According to ωB97M-V/SMD//B3LYP-D4, the first intermediate of In-O bond rupture in In(OH)2(H2O)-OIn(OH)2(H2O) (cluster representation of In2O3) by HF2⁻ and NH4⁺ in water (3 further explicit waters, etchant at 1 mol/L, its parts already together, a path on which the metal first binds the new group; at this point: with the bond whole and a new group other than water on the metal) has a Wiberg bond order between the central In and the leaving O of 0.41, a central In atomic charge (IAO) of 1.58 e, a net atomic charge of the leaving O from IAO population analysis of -0.91 e and a bond order (Wiberg) of the new In–F linkage of 0.36.

According to ωB97M-V/SMD//B3LYP-D4, the second transition state in the aqueous cleavage of the In-O bond of In(OH)2(H2O)-OSi(OH)3 (a cluster model of a silicate of In) by HF2⁻ (3 further explicit waters, etchant at 1 mol/L, a path on which the metal first binds the new group; at this point: In-F forms) has a Wiberg bond order between the central In and the leaving O of 0.45, a central In atomic charge (IAO) of 1.55 e, a net atomic charge of the leaving O from IAO population analysis of -1.05 e and a Wiberg bond order of the In–F bond being formed of 0.15.

At the ωB97M-V/SMD//B3LYP-D4 level, TS2 (InCl2(H2O)-OIn(OH)2(H2O) + H3PO4, In–O cleavage, In2O3 cluster model, aq.) (3 further explicit waters, etchant at 1 mol/L, a path on which the metal first binds the new group; at this point: In-O breaks and H transfer) shows a Wiberg bond order between the central In and the leaving O of 0.16, a central In atomic charge (IAO) of 1.30 e and a net atomic charge of the leaving O from IAO population analysis of -0.76 e.

At the ωB97M-V/SMD//B3LYP-D4 level, the third transition state in the aqueous cleavage of the In-O bond of In(OH)2(H2O)-OSi(OH)3 (a cluster model of a silicate of In) by HF with H3O⁺ (3 further explicit waters, etchant at 1 mol/L, its parts already together, a path on which the metal first binds the new group; at this point: In-O breaks) shows a Wiberg bond order between the central In and the leaving O of 0.14, a central In atomic charge (IAO) of 1.62 e and a net atomic charge of the leaving O from IAO population analysis of -0.88 e.